DFT results

Q: What does PBEsol+SOC give for Cu2Sn (P4/nmm)?
A: The DOS near EF (about ±0.2 eV) is 0.325 states/eV per atom.

Q: What does WC give for Sc4SnC2Sb (P-6m2) (remark: doubtful: the average over energy may be far from the value at the Fermi level itself, and can even change the other way)?
A: The DOS near EF (about ±0.2 eV) is 0.366 states/eV per atom.

Task: estimate the r2SCAN+rVV10 result for PbHgS2 (Amm2).
Answer: DOS near EF (about ±0.2 eV) 0.347 states/eV per atom and ⟨vF⟩ 3.430 10⁵ m/s

Q: What does DFT-PBEsol give for HfZrRu2Sn2 (P-4m2)?
A: The DOS near EF (about ±0.2 eV) is 1.548 states/eV per atom.

Q: What does revTPSS give for Co2GaAl (P4/mmm)?
A: The DOS near EF (about ±0.2 eV) is 0.542 states/eV per atom and the ⟨vF⟩ is 2.403 10⁵ m/s.

Task: estimate the DFT-HSE06 result for K2CrO2 (P-3m1).
Answer: DOS near EF (about ±0.2 eV) 0.135 states/eV per atom, degree of spin polarisation around EF 0.64 % and largest atomic spin magnetic moment 2.719 μB

Task: estimate the DFT-PBEsol result for Ni2P (Fm-3m).
Answer: DOS near EF (about ±0.2 eV) 0.808 states/eV per atom, ⟨vF⟩ 4.505 10⁵ m/s, Drude plasma energy ħω_p averaged over directions 6.744 eV and direction-averaged ρλ 5.755 10⁻¹⁶ Ω m²

Q: What does DFT-r2SCAN give for TiPt2In (P4/mmm) (lattice parameters set to ScPt2In values)?
A: The DOS near EF (about ±0.2 eV) is 0.679 states/eV per atom, the ⟨vF⟩ is 3.443 10⁵ m/s, the Drude plasma energy ħω_p averaged over directions is 3.915 eV, the free-carrier plasma energy in the ab plane is 4.073 eV, the Drude plasma energy ħω_p along the c axis is 3.578 eV and the direction-averaged ρλ is 13.93 10⁻¹⁶ Ω m².

Task: estimate the DFT-PBEsol result for Nb6Cr (C2/m) (+0.5% [100] uniaxial strain).
Answer: DOS near EF (about ±0.2 eV) 1.268 states/eV per atom, ΔE vs. the undeformed cell 0.158 meV atom⁻¹ and uniaxial stress σ (positive in tension) 0.376 GPa

Q: What does r2SCAN+rVV10+SOC give for CoSn2 (Fm-3m) (+1% biaxial (001) strain at constant perpendicular cell length)?
A: The DOS near EF (about ±0.2 eV) is 0.555 states/eV per atom, the ⟨vF⟩ is 5.754 10⁵ m/s, the ΔE vs. the undeformed cell is 2.869 meV atom⁻¹ and the ⟨σ∥⟩ (tension positive) is 2.420 GPa.

Q: What does DFT-r2SCAN give for MgLuAu2Zn2 (P-3m1)?
A: The DOS near EF (about ±0.2 eV) is 0.368 states/eV per atom, the Drude plasma energy ħω_p averaged over directions is 6.485 eV, the free-carrier plasma energy in the ab plane is 6.602 eV, the Drude plasma energy ħω_p along the c axis is 6.246 eV, the direction-averaged ρλ is 10.80 10⁻¹⁶ Ω m² and the basal-plane ρλ is 10.20 10⁻¹⁶ Ω m².

Q: What does r2SCAN+SOC give for ScLaRu2Sn2 (P4mm)?
A: The DOS near EF (about ±0.2 eV) is 0.543 states/eV per atom.

Q: What does DFT-r2SCAN give for AuMn2Zn (I-4m2) (remark: not the ground state)?
A: The DOS near EF (about ±0.2 eV) is 0.577 states/eV per atom, the ⟨vF⟩ is 4.948 10⁵ m/s, the degree of spin polarisation around EF is -48.68 % and the largest atomic spin magnetic moment is 4.077 μB.

Task: estimate the DFT-PBEsol result for TiSn2Se6 (C2/m).
Answer: DOS near EF (about ±0.2 eV) 0.273 states/eV per atom

Q: What does DFT-PBEsol give for ScZrSnN (P63mc) (lattice parameters set to ScTiSnN values)?
A: The DOS near EF (about ±0.2 eV) is 0.362 states/eV per atom.

Task: estimate the DFT-HSE06 result for TiO3 (P63/mmc).
Answer: DOS near EF (about ±0.2 eV) 0.106 states/eV per atom